[r²SCAN] Ag4Mg3 [R-3, #148]: bulk elastic modulus = 75 GPa
[RPBE] CuSiZr (210) surface [Pnma, #62] (remark: on (210), next to Cu and Zr): RPBE energy barrier for dissociative chemisorption of H2(g) = 0.22 eV, RPBE energy barrier for H2 dissociation from the molecularly adsorbed state = 0.42 eV, RPBE transition-state energy for H2 dissociation = 0.22 eV, final-state energy E_FS for H2 dissociation (adjacent fragments, RPBE) = -0.53 eV
[r²SCAN] Ba4Ge2O (110) surface [P2_1/m, #11]: N2 adsorption energy ΔE_ads in the molecular state from r2SCAN = -0.84 eV
[r²SCAN+rVV10] pyroxene-type BiGaO3: crystal density = 7.93 g cm⁻³, formation energy with respect to competing phases = 16 meV/atom, cohesive energy per atom = 4.57 eV per atom
[r²SCAN+rVV10] layered CrLiO2 [R-3m, #166]: G = 90 GPa, Young's modulus E = 223 GPa
[the study of doping limits (r²SCAN, against HSE06's band edges)] N6WZr3 [R3, #146]: Fermi-level limit for hole doping, measured upward from the top of the valence band = 1.48 eV, n-type dopability limit below the conduction-band minimum (CBM) = 1.02 eV, larger of the n-type and p-type doping limits = 1.48 eV
[r²SCAN] ordered MgSe0.2S0.8 [R-3m, #166]: optical dielectric constant calculated with r2SCAN = 5.07
[r²SCAN] Lu3Sm [P6_3/mmc, #194]: volume per atom = 30.7 Å^3/atom
[HSE06] CuNTi3 [Cmcm, #63]: calculated VBM–CBM gap = 0.00 eV
[r²SCAN] NiRh3 (20-21) surface [P6_3/mmc, #194]: E_surf = 2.28 J m-2
[LDA] PbTe3 [P4/mmm, #123], compare: mixture: DFT-LDA atomic volume = 31.61 Å^3/atom, LDA formation energy = -0.144 eV per atom
[r²SCAN+DMFT at 600 K with J = 0.95 eV and a fixed double counting] GeMn2V [Fm-3m, #225], j: 0.95, double counting: fixed, kelvin: 600: percentage of magnetic-ion-derived states at the poorer edge of the DMFT gap E_g, reported as 0 if E_g is zero or set by a wide band = 0.00 %
[r²SCAN] Bi3CuZr5 [P6_3/mcm, #193]: bulk elastic modulus = 112 GPa
[r²SCAN] O3SnTl2 [Pnma, #62]: crystal density = 7.27 g cm⁻³, formation energy with respect to competing phases = 73 meV/atom, cohesive energy per atom = 3.88 eV per atom
[r²SCAN] BaGe2 (210) surface [Pnma, #62]: E_surf = 0.46 J m-2
[r²SCAN] DyGa3 [Pm-3m, #221]: crystal density = 8.15 g cm⁻³, formation energy with respect to competing phases = 33 meV/atom, density of states at the Fermi energy = 0.42 per eV per atom